First-principles data

clean Si(001)-(2×1), reaction PH3(g) → PH2* + H* (dissociative adsorption) at neighbouring atoms of two dimers in one row (bare Si and bare Si), 2.36 nm² supercell | transition-state theory on RPBE//r²SCAN+rVV10 (remark: r2SCAN+rVV10 missed its lab check on barriers; the path was followed in a higher electronic state) | log10 of the rate constant of crossing the barrier in s⁻¹ (from the adsorbed state, 400 °C): 10.1 | log10 of the rate constant of crossing the barrier in s⁻¹ (from the adsorbed state, 600 °C): 10.7 | log10 of the rate constant of crossing the barrier in s⁻¹ (from the adsorbed state, 800 °C): 11.0 | log10 of the rate constant of crossing the barrier in s⁻¹ (from the adsorbed state, 1000 °C): 11.3